Calculated properties

formula & functional & remark & result \\
\hline
P21/c MoO2(10-1) on P63mc AlN(11-20) & r2SCAN+rVV10 & this method failed a lab check: work of separation & interfacial work of separation 2.05 J/m2 \\
Cr(110) in contact with MgAl₂O₄(001) & r2SCAN+rVV10 & this method failed a lab check: a work of adhesion's change between two substrates & interfacial work of separation 1.16 J/m2; work of adhesion (limited to the metal's work of cohesion) 1.16 J/m2; θc 129 deg \\
Cs₂P₃(111) [Fmmm]/GaSb(100) [F4̄3m] & r2SCAN+rVV10 & - & interfacial work of separation 0.34 J/m2; smallest cross-interface atomic separation 2.61 Å; interface dipole potential -2.24 eV \\
Nb₃B₂(110) [P4/mbm]/Tl(101̄1) [P6₃/mmc] & r2SCAN+rVV10 & - & interfacial work of separation 2.19 J/m2; smallest cross-interface atomic separation 2.91 Å; junction contact potential 1.22 eV \\
Ca₃VN₃(100) [Cmcm]/SrSb₂O₆(101̄2) [P3̄1m] & r2SCAN+rVV10 & - & interfacial work of separation 2.58 J/m2; smallest cross-interface atomic separation 1.83 Å; interface dipole potential -1.55 eV \\
Mo₂B(001) [I4/mcm]/ZnIn₂Se₄(100) [I4̄] & r2SCAN+rVV10 & this method failed a lab check: work of separation & interfacial work of separation 2.25 J/m2 \\
Ir(111) in contact with corundum-structured Al₂O₃(112̄0) & r2SCAN+rVV10 & this method failed a lab check: a work of adhesion's change between two substrates & interfacial work of separation 1.38 J/m2; work of adhesion (limited to the metal's work of cohesion) 1.38 J/m2; θc 122 deg \\
Rh(111) on WO3(010) (monoclinic tungsten trioxide structure) & r2SCAN+rVV10 & this method failed a lab check: a work of adhesion's change between two substrates & interfacial work of separation 0.80 J/m2; work of adhesion (limited to the metal's work of cohesion) 0.80 J/m2; θc 134 deg \\
Pd(100) [Fm3̄m]/Ba₃SiO₅(001) [I4/mcm] & r2SCAN+rVV10 & this method failed a lab check: work of separation & interfacial work of separation 1.17 J/m2 \\
MnIr(112) [P4/mmm]/Sr₂B₂O₅(001) [P2₁/c] & r2SCAN+rVV10 & this method failed a lab check: work of separation & interfacial work of separation 1.58 J/m2 \\
Fm-3m PbS(110) on I4/mmm Th2N2Te(103) & r2SCAN+rVV10 & - & interfacial work of separation 0.85 J/m2; smallest cross-interface atomic separation 2.33 Å; interface dipole potential 0.16 eV \\
Fm-3m NiSi2(110) on P21/c ZnAs2(100) & r2SCAN+rVV10 & this method failed a lab check: work of separation & interfacial work of separation 0.95 J/m2 \\
Tm(0001) [P6₃/mmc]/W(111) [Pm3̄n] & r2SCAN+rVV10 & - & interfacial work of separation 4.31 J/m2; smallest cross-interface atomic separation 2.92 Å; junction contact potential -1.09 eV \\
LaSe(100) [Fm3̄m]/CuScO₂(101̄0) [P6₃/mmc] & r2SCAN+rVV10 & this method failed a lab check: work of separation & interfacial work of separation 0.92 J/m2 \\
Rh(111) in contact with CaZrO₃(001) & r2SCAN+rVV10 & this method failed a lab check: a work of adhesion's change between two substrates & interfacial work of separation 1.57 J/m2; work of adhesion (limited to the metal's work of cohesion) 1.57 J/m2; θc 114 deg \\
Fm-3m Ag(110) on C2/m Sc2Si2O7(010) & r2SCAN+rVV10 & this method failed a lab check: work of separation & interfacial work of separation 0.83 J/m2 \\